First-principles data

We ran HSE06 on a neutral As-site vacancy (site 1 of 5) in ordered Ga0.75Al0.25P0.375As0.625 (No. 6) (32-atom host supercell) and found that its calculated HOMO-LUMO energy gap ΔE_HL is 0.000 eV. When a Ga atom occupying a Zn lattice site in ordered CaMg0.5Zn0.5Bi2 (No. 5) (1/4 substitution) is calculated with r²SCAN, the lattice constant a is 6.393 Å, the lattice parameter b is 6.394 Å, the lattice parameter c is 11.80 Å, the mean distance between the dopant and its 8 nearest neighbours is 3.095 Å and the per-atom volume change ΔV/V_0 is 0.753 %.